Simulation summary

methylated amorphous SiO2 (a model of SiOCH), with 2.8 Si-CH3 and 1.4 OH per nm², reaction Ru(tmm)(CO)3 → Ru(tmm)(CO)2* + CO (Ru(tmm)(CO)3 = tricarbonyl(trimethylenemethane)ruthenium) at a full inhibitor layer of butanoic acid (bound by nPrCOOH + OH* → C4H7O2* + H2O; 0.7 per nm²), 1.45 nm² cell, gas at 10 Pa by transition-state theory on optB88-vdW//r2SCAN+rVV10 (remark: not checked against measurements; an unconfirmed saddle; one patch of a glass that a learned potential made; the slab may have a lower form; with estimated vibrations) => E_a(from adsorbed state, 250 °C) in the Arrhenius rate law 1.64 eV, log10(k/s⁻¹) from the adsorbed state at 250 °C -2.8, log10 of the back-reaction rate constant in s⁻¹ at 250 °C 9.4, log10 of the reactive uptake coefficient at 250 °C -14.4
amorphous Al2O3 with 7.2 OH per nm², reaction O-H* + MoCl5 → O-MoCl4* + HCl at a full inhibitor layer of (dimethylamino)trimethylsilane (bound by SiMe3(NMe2) + H* → SiC3H9* + C2H7N; 2.7 per nm²), less one molecule per cell,, 1.11 nm² cell, gas at 10 Pa by transition-state theory on r2SCAN+rVV10 (remark: not checked against measurements; one patch of a glass that a learned potential made; the slab has a lower form; with estimated vibrations) => E_a(from adsorbed state, 400 °C) in the Arrhenius rate law 0.15 eV, log10 of the first-order pre-exponential factor for reaction of the adsorbed species in s⁻¹ at 400 °C 13.2, log10(k/s⁻¹) from the adsorbed state at 400 °C 12.1, log10 of the back-reaction rate constant in s⁻¹ at 400 °C 11.5, log10 of the reactive uptake coefficient at 400 °C 0.0
bare a-HfO2, reaction MoCl5 → MoCl4* + Cl* at a full inhibitor layer of butanethiol (bound by BuSH → C4H9S* + H*; 0.8 per nm²), A = 1.19 nm², P = 10 Pa by transition-state theory on rev-vdW-DF2//r2SCAN+rVV10 (remark: not checked against measurements; from a constrained structure, not a true saddle; its electronic state is in doubt; one patch of a glass that a learned potential made; with estimated vibrations) => E_a(from adsorbed state, 400 °C) in the Arrhenius rate law 0.78 eV, log10(k/s⁻¹) from the adsorbed state at 400 °C 7.4, log10 of the back-reaction rate constant in s⁻¹ at 400 °C 5.5, log10 of the site-normalised forward rate (s⁻¹) at 400 °C, reverse step neglected 4.1
clean Ru(0001) surface, reaction Ta(NMe2)5 → C10H29N5Ta* + H* (by C-H scission; Ta(NMe2)5 = pentakis(dimethylamido)tantalum), A = 1.01 nm², P = 10 Pa by transition-state theory on optB88-vdW//r2SCAN+rVV10 (remark: r2SCAN+rVV10 missed its lab check on sticking probabilities; with estimated vibrations) => E_a(from adsorbed state, 250 °C) in the Arrhenius rate law 0.18 eV, log10(k/s⁻¹) from the adsorbed state at 250 °C 11.4, log10 of the back-reaction rate constant in s⁻¹ at 250 °C 3.2, log10 of the reactive uptake coefficient at 250 °C 0.0